Simulation summary

| compound | case | theory | distance from the Bi atom to its nearest neighbour, Se (charge 0) [Å] | displacement of the Bi atom from the lattice site (charge 0) [Å] |
|---|---|---|---|---|
| α-diarsenic triselenide | point defect Bi_As, Wyckoff position 4e, coordinated by 3 Se at 2.43 Å on average | hybrid DFT (HSE06) | 2.65 | 0.24 |